crystal	case	functional	remark	result
amorphous In-Ga-Zn oxide (In:Ga:Zn = 10:1:1)	O atom (bonded to 3 In; 2.62 Å from the defect) at interstitial H (charge -1; as H on metal; nearest metals In at 1.7 Å, In at 2.0 Å, In at 3.1 Å, In at 3.5 Å and Ga at 3.7 Å)	r²SCAN	not checked against measurements; a learned potential made the glass; usually not the lowest form at this charge; without the cell's charged background, about 0.2 eV higher per unit of positive charge; with the core hole its sign may differ	initial-state chemical shift of the O 1s binding energy from its mean in the defect-free film -0.32 eV; initial-state O 1s core-level shift (CLS) from the same atom's binding energy in the pristine structure -0.04 eV
bare Ru(0001)	band of the symmetric Ru-O stretch of O bonded to two Ru (one mode per cell) at the reacting site after the step RuO4 → RuO3* + O*, 1.0 nm² cell	PBEsol	not checked against measurements; the product may have lower forms	I_IR per cell (E ⊥ surface) 4.5 km/mol
pristine RuAl(110)	ordered monolayer of the carboxylic acid C7HF5O2 (R-COOH → RCOO* + ½ H2, R = pentafluorophenyl), molecular coverage 2.66 nm⁻², 1 per periodic cell	rev-vdW-DF2	this kind of calculation missed its lab check; r2SCAN+rVV10's magnetism here may be an artefact; such tilts were far too large	off-normal tilt of the molecular chains 1 °
beta-Si3N4	vacancy-Ti pair (V_{N}–Ti_{Si}), N site, CN = 3 (Si), d_avg = 1.73 Å, M = 0 μB (q = +3), 1 μB (q = +2), metastable at q = +3	r²SCAN	one charge is never the lowest (negative U); one charge would lose its carrier to a band; such energies were too low in their lab check	vertical emission energy for radiative electron capture at charge state +3 4.12 eV; E_abs for hole photoemission to the valence band from q = +3 (vertical) 0.87 eV